Calculated properties

- wurtzite GaN (P63mc), Mn on Ga's site next to S on N's site, charge +1, spin 2, about Cs symmetry, nucleus: Mn with 3 N at 1.90 to 1.97 Å and 1 S at 2.34 Å, part of the defect and with the most spin: HSE06 spin density integrated over the atom's Voronoi cell 3.771 electrons, PAW-sphere s spin population of the atom 0.034 electrons, spin-up minus spin-down p occupation in the atom's PAW sphere 0.048 electrons, d-projected spin magnetization within the atom's PAW sphere 3.600 electrons
- beta-SiC, Ir incorporated on the Si sublattice (IrSi), 3C polytype, charge 0, spin 1/2, about Cs symmetry, nucleus: Si with 4 C at 1.88 to 1.91 Å, 3.1 Å from the atom with the most spin: DD-PBE0 on HSE06 geometries (remark: probably depends on the cell's size) spin density integrated over the atom's Voronoi cell 0.009 electrons
- c-Si, F–Se complex (F_{i}–Se_{Si}), charge 0, spin 1/2, about Cs symmetry, nucleus: Si with 4 Si at 2.36 to 2.37 Å, 5.83 Å from the atom with the most spin, mean of 6 alike: HSE06 (remark: probably depends on the cell's size; sensitive to the k-mesh) spin density integrated over the atom's Voronoi cell 0.006 electrons, PAW-sphere s spin population of the atom 0.002 electrons, spin-up minus spin-down p occupation in the atom's PAW sphere 0.001 electrons
- zinc-blende Si0.5Ge0.5, Mn incorporated on the Si sublattice (MnSi), an ordered alloy, charge -2, spin 5/2, about Td symmetry, nucleus: Ge with 4 Si at 2.39 to 2.41 Å, 6.06 Å from the atom with the most spin, mean of 12 alike: PBEsol on HSE06 geometries spin density integrated over the atom's Voronoi cell 0.011 electrons
- ferroelectric orthorhombic HfO2, Y incorporated on the Hf sublattice (YHf), charge 0, spin 1/2, about C1 symmetry, nucleus: Hf with 7 O at 2.09 to 2.21 Å, 2.13 Å from the atom with the most spin: r2SCAN on HSE06 geometries (remark: a lower, rearranged state exists; the defect's images may have set the spin's place; the electron may be partly the host's own) spin density integrated over the atom's Voronoi cell -0.009 electrons
- monoclinic ZrO2 (P2_1/c, no. 14), Au incorporated on the Zr sublattice (AuZr), charge +2, spin 1/2, about C1 symmetry, nucleus: O with 3 Zr at 2.07 to 2.13 Å, 2.66 Å from the atom with the most spin: r2SCAN on HSE06 geometries spin density integrated over the atom's Voronoi cell 0.089 electrons
- diamond-cubic Ge, O–S complex (O_{i}–S_{Ge}), at the measured lattice, charge +1, spin 1/2, about C1 symmetry, nucleus: Ge with 4 Ge at 2.43 to 2.45 Å, 2.43 Å from the atom with the most spin: HSE06 spin density integrated over the atom's Voronoi cell 0.041 electrons, PAW-sphere s spin population of the atom 0.002 electrons, spin-up minus spin-down p occupation in the atom's PAW sphere 0.009 electrons, d-projected spin magnetization within the atom's PAW sphere 0.004 electrons
- tetragonal Hf1 O4 Si1 (I4_1/amd, no. 141), Mn incorporated on the Hf sublattice (MnHf), charge +1, spin 2, about Cs symmetry, nucleus: Mn with 6 O at 1.89 to 2.10 Å, part of the defect and with the most spin: DD-PBE0 on HSE06 geometries (remark: the ground state is unsure) spin density integrated over the atom's Voronoi cell 3.129 electrons
- α-quartz SiO2 (P3_221, no. 154), Zr–Ga complex (ZrSi–GaSi), charge 0, spin 1/2, about C1 symmetry, nucleus: Si with 4 O at 1.60 to 1.62 Å, 4.84 Å from the atom with the most spin: HSE06 (remark: HSE06, which gave the structure, may spread the hole too far) spin density integrated over the atom's Voronoi cell 0.000 electrons
- ordered Hf0.5Zr0.5O2 (Pc, no. 7), Sc–F complex (ScHf–FO), polar orthorhombic phase, Hf and Zr in alternate (001) planes, charge -1, spin 1/2, on the O site with 2 Hf and 1 Zr at a mean 2.11 Å, about C1 symmetry, nucleus: Sc with 6 O at 2.11 to 2.34 Å and 1 F at 2.13 Å, part of the defect, 3.97 Å from the atom with the most spin: PBEsol on HSE06 geometries spin density integrated over the atom's Voronoi cell 0.004 electrons
- wurtzite ZnO (P63mc), K on Zn's site, charge 0, spin 1/2, about Cs symmetry, nucleus: Zn with 4 O at 1.95 to 1.98 Å, 4.67 Å from the atom with the most spin, mean of 2 alike: DD-PBE0 on HSE06 geometries spin density integrated over the atom's Voronoi cell 0.003 electrons
- zinc-blende GaAs, H–As complex (H_{i}–As_{Ga}), charge 0, spin 1/2, about C3v symmetry, nucleus: Ga with 4 As at 2.44 to 2.45 Å, 2.45 Å from the atom with the most spin, mean of 6 alike: HSE06 (remark: this charge is never the stable one) spin density integrated over the atom's Voronoi cell 0.006 electrons, PAW-sphere s spin population of the atom -0.001 electrons, spin-up minus spin-down p occupation in the atom's PAW sphere -0.002 electrons, d-projected spin magnetization within the atom's PAW sphere 0.004 electrons
- rutile TiO2, Mo incorporated on the Ti sublattice (MoTi), charge 0, spin 1, about C2h symmetry, nucleus: Ti with 6 O at 1.93 to 1.98 Å, 3.58 Å from the atom with the most spin, mean of 2 alike: r2SCAN on HSE06 geometries spin density integrated over the atom's Voronoi cell 0.037 electrons
- beta-Ga2O3 (C2/m), C on O's site, charge -1, spin 1/2, on the O site with 3 Ga at a mean 1.87 Å, about Cs symmetry, nucleus: Ga with 4 O at 1.84 to 1.85 Å, 3.36 Å from the atom with the most spin, mean of 2 alike: PBEsol on HSE06 geometries spin density integrated over the atom's Voronoi cell 0.001 electrons
- zircon-type ZrSiO4, N–N complex (NO–NO), charge +1, spin 1/2, about C1 symmetry, nucleus: Si with 3 O at 1.62 Å and 1 N at 1.77 Å, 2.57 Å from the atom with the most spin: r2SCAN on HSE06 geometries (remark: a lower, rearranged state exists) spin density integrated over the atom's Voronoi cell 0.027 electrons
- beta-Si3N4, Si–Hf complex (SiN–HfSi), charge 0, spin 1/2, on the N site with 3 Si at a mean 1.74 Å, about C1 symmetry, nucleus: Si with 4 N at 1.71 to 1.73 Å, 5.14 Å from the atom with the most spin: r2SCAN on HSE06 geometries spin density integrated over the atom's Voronoi cell 0.005 electrons
- cubic InP (F-43m, no. 216), Pt incorporated on the In sublattice (PtIn), charge +1, spin 1, about Cs symmetry, nucleus: In with 4 P at 2.55 to 2.61 Å, 4.17 Å from the atom with the most spin: DD-PBE0 on HSE06 geometries (remark: the ground state is unsure) spin density integrated over the atom's Voronoi cell 0.026 electrons
- α-Al2O3, La–Hf complex (LaAl–HfAl), charge 0, spin 1/2, about C3 symmetry, nucleus: Hf with 6 O at 2.06 to 2.11 Å, part of the defect and with the most spin: HSE06 spin density integrated over the atom's Voronoi cell 0.534 electrons, PAW-sphere s spin population of the atom 0.005 electrons, spin-up minus spin-down p occupation in the atom's PAW sphere 0.003 electrons, d-projected spin magnetization within the atom's PAW sphere 0.504 electrons
- hexagonal La2O3, Cr incorporated on the La sublattice (CrLa), charge 0, spin 3/2, about Cs symmetry, nucleus: La with 7 O at 2.37 to 2.78 Å, 3.9 Å from the atom with the most spin, mean of 2 alike: r2SCAN on HSE06 geometries spin density integrated over the atom's Voronoi cell 0.002 electrons
- cubic magnesium oxide (MgO) (Fm-3m, no. 225), vacancy–F complex (VMg–FO), charge +1, spin 1, about Cs symmetry, nucleus: F with 5 Mg at 2.08 to 2.20 Å, part of the defect, 4.32 Å from the atom with the most spin: PBEsol on HSE06 geometries (remark: HSE06, which gave the structure, may spread the hole too far) spin density integrated over the atom's Voronoi cell 0.000 electrons
- cubic Y2O3 (Ia-3, no. 206), N–Ca complex (NO–CaY), charge +2, spin 1, on the Y site with 6 O at a mean 2.28 Å, about C1 symmetry, nucleus: Y with 6 O at 2.16 to 2.63 Å, 3.4 Å from the atom with the most spin: r2SCAN on HSE06 geometries spin density integrated over the atom's Voronoi cell 0.006 electrons
- zinc-blende GaP, vacancy–Te complex (VGa–TeP), charge +1, spin 3/2, about C3v symmetry, nucleus: Ga with 3 P at 2.34 to 2.35 Å and 1 Te at 2.68 Å, 4.58 Å from the atom with the most spin, mean of 3 alike: r2SCAN on HSE06 geometries (remark: the ground state is unsure) spin density integrated over the atom's Voronoi cell 0.029 electrons
- rutile SnO2, Os incorporated on the Sn sublattice (OsSn), charge +1, spin 3/2, about D2h symmetry, nucleus: Os with 6 O at 1.96 to 1.98 Å, part of the defect and with the most spin: r2SCAN on HSE06 geometries spin density integrated over the atom's Voronoi cell 2.014 electrons
- diamond (C), substitutional Hf dopant (HfC), charge -1, spin 1/2, about D2d symmetry, nucleus: Hf with 12 C at 1.92 to 2.60 Å, part of the defect and with the most spin: PBEsol on HSE06 geometries spin density integrated over the atom's Voronoi cell 0.291 electrons
- orthorhombic N2 O1 Si2 (Cmc2_1, no. 36), Mn incorporated on the Si sublattice (MnSi), charge -1, spin 2, about C1 symmetry, nucleus: Si with 1 O at 1.64 Å and 3 N at 1.67 to 1.74 Å, 3.13 Å from the atom with the most spin: HSE06 spin density integrated over the atom's Voronoi cell 0.013 electrons, PAW-sphere s spin population of the atom 0.002 electrons, spin-up minus spin-down p occupation in the atom's PAW sphere 0.004 electrons, d-projected spin magnetization within the atom's PAW sphere 0.004 electrons
- wurtzite AlN (P63mc), Zn on Al's site next to a vacancy of N, charge -1, spin 1/2, about Cs symmetry, nucleus: Al with 3 N at 1.88 to 1.91 Å, with the most spin: HSE06 spin density integrated over the atom's Voronoi cell 0.196 electrons, PAW-sphere s spin population of the atom 0.032 electrons, spin-up minus spin-down p occupation in the atom's PAW sphere 0.046 electrons, d-projected spin magnetization within the atom's PAW sphere 0.005 electrons